First-principles data

We ran DD-PBE0 + transition-state theory with r2SCAN prefactors on oxygen vacancy in amorphous InGaZnO$_{4}$ (cooling rate 3 K/ps) (168-atom supercell, sample 6) (remark: a learned potential made the glass; not checked against measurements) and found that its activation energy of diffusion for the defect in the +2 charge state, 100–400 °C is 1.47 eV and its base-10 logarithm of the diffusivity prefactor D$_{0}$ in cm²/s in the +2 charge state, 100–400 °C is -1.4. When H at an interstitial site in amorphous Ga-Zn oxide (Ga:Zn = 1:1 at. ratio) (162-atom supercell, sample 6) is calculated with DD-PBE0 + transition-state theory with r2SCAN prefactors (remark: a learned potential made the glass; the activation energy is too high, to judge by measurements), the activation energy of diffusion for the defect in the +1 charge state, 100–400 °C is 1.22 eV and the base-10 logarithm of the diffusivity prefactor D$_{0}$ in cm²/s in the +1 charge state, 100–400 °C is -1.9.